Calculated properties

PET-MAD-S 1.6 (machine-learned potential) gives trigonal AlScPt₂Ga₂ (P3̄m1, #164) a lowest q = 0 optical phonon frequency ν_opt (minus sign if imaginary) of 39.65 cm-1.

LDA gives trigonal SrCu₂PbSb₂ (P3̄m1, #164) a lowest q = 0 optical phonon frequency ν_opt (minus sign if imaginary) of 49.13 cm-1.

PBEsol predicts that tetragonal ZrNbSi₂Bi₂ (P4mm, #99) has a lowest q = 0 optical phonon frequency ν_opt (minus sign if imaginary) of 87.97 cm-1.

PET-OMat-S (machine-learned potential) gives tetragonal Mn₂Fe₃Pd₂ (I4mm, #107) a lowest q = 0 optical phonon frequency ν_opt (minus sign if imaginary) of 83.15 cm-1.